compound & symmetry & case & functional & remark & total magnetic moment per cell [μB] & highest spin moment of any atom [μB] \\
\hline
CsMnSb & P4/nmm, no. 129 & B$_{i}$[0], 24-atom host supercell & PBEsol+U & doubtful: the moment doesn't fit the electron count, so bands are partly filled on this k-mesh & 0.559 & 4.361 \\
GaAlO$_{3}$ & P2$_{1}$, no. 4 & N$_{O}$ (next to 1 Al and 2 Ga), doped with 8.33% nitrogen & DFT-PBEsol & - & 1 & 0.535 \\
zinc-blende InAs & F-43m & neutral As interstitial, 32-atom cell & DFT-r2SCAN & - & 0.926 & 0.133 \\
ZnTlGaO$_{4}$ & R3m, no. 160 & Fe$_{Zn}$, 1/4 substitution & DFT-PBEsol & doubtful: the moment doesn't fit the electron count, so bands are partly filled on this k-mesh & 4.723 & 3.803 \\
ZrSn$_{2}$S$_{5}$Se & P3m1, no. 156 & As$_{Se}$, 1/4 substitution & r²SCAN+D3(BJ)-ATM & doubtful: the moment doesn't fit the electron count, so bands are partly filled on this k-mesh & 0.778 & 0.239 \\
FeAl$_{2}$O$_{4}$ spinel & - & Bi$_{Fe}$, 1/4 substitution & HSE03 & - & 3.079 & 3.309 \\
MgZn$_{2}$O$_{3}$ & P3m1, no. 156 & Cu$_{Zn}$ (site 1 of 4), 1/12 substitution & BLYP & - & 1 & 0.554 \\
HfWO$_{5}$ & Pmm2, no. 25 & N$_{O}$ (site 6 of 6), doped with 5% nitrogen & DFT-PBEsol & - & 1.008 & 0.518 \\
rhombohedral K$_{2}$Sn$_{2}$O$_{3}$ & - & Sb$_{Sn}$, 1/8 substitution & DFT-PBE & doubtful & 0.250 & 0.031 \\
MgCo$_{2}$S$_{4}$ & Fd-3m, no. 227 & Cu$_{i}$[0], 28-atom host supercell & DFT-PBE & doubtful: the moment doesn't fit the electron count, so bands are partly filled on this k-mesh & 0.717 & 0.403 \\
GaAl$_{3}$O$_{6}$ & R3, no. 146 & Va$_{Ga}$[0], 40-atom host supercell & DFT-PBEsol & - & 3 & 0.293 \\
rock-salt NaCl & Fm-3m & S substituting for Cl, 1 in 16 & DFT-PBE & - & 0.998 & 0.478 \\